DFT results

Crystal	Symmetry	Case	Method	Remark	Result	measured
cubic SrTiO3	Pm-3m	-	PBEsol	-	lattice constant a 3.896 Å	a = 3.905 Å (perovskite, 298 K)
Fe3Co3Ni2Pd	P31m	-	EAM (force field)	-	bulk modulus 151 GPa	-
RuPdSi4	R-3m	-	PET-OMat-S (machine-learned potential)	-	volume 15.7 Å³/atom	-
HfTi3O8	P2/m	point defect Cl(O) (site 3 of 4), 12.5% Cl doping	MS2	-	net spin moment of the cell 1 μB; largest spin moment on one atom 0.359 μB	-
ZrTiN2	R-3m	-	PBEsol	-	lattice constant a 3.108 Å; lattice constant c 15.17 Å	-
La4BiSb (100) surface	I4mm	7.0 Å thick film	PBE	-	work function 2.81 eV	-
tetradymite-type Bi2Se2Te	-	ultrathin sheet, 1L nanosheet	r2SCAN+D3(BJ)	-	mean distance to the nearest neighbour 2.939 Å; height between the outermost atoms 7.282 Å; lattice constant a 4.218 Å	-
Cd4HgSTe4	Imm2	-	PET-MAD-S 1.6 (machine-learned potential)	-	transverse speed of sound in a polycrystal 1.470 km/s; elastic Debye temperature 153.3 K	-
AgBiPCl	R3m	ultrathin sheet, 2-layer-thick film	rev-vdW-DF2	doubtful	work function 3.79 eV	-
HfTaNb2C4	P4mm	point defect V(Nb)^{0} (site 1 of 2), supercell size: 32 atoms	r²SCAN	-	mean outward shift of the defect site's first shell of neighbours 0.032 Å; largest shift of a host atom 0.078 Å	-
Sn2S3Se	Pm	-	SCAN	-	calculated smallest direct gap 1.349 eV	-
Zr2Hf2CN3	I4/mmm	-	WC	doubtful: it includes the strain energy of another functional's geometry	energy of mixing from ZrHfN2 and ZrHfC2 in the P4/mmm structure -32.41 meV/atom	-
Li2CdSiO4	C2221	-	revTPSS	doubtful	hole mass (harmonic mean over directions) 2.541 m_e	-
Zn4SSe2Te (11-20) surface	P3m1	10.2 Å thick film	r2SCAN+rVV10	-	calculated band gap 2.01 eV	-
CoPt (001) surface	C2/m	8.8 Å thick film	PBEsol	-	surface energy 2.36 J/m2	-
ZrSnS4	P2/m	ultrathin sheet, 3-layer-thick film	HSE06	-	ionization energy 7.17 eV	-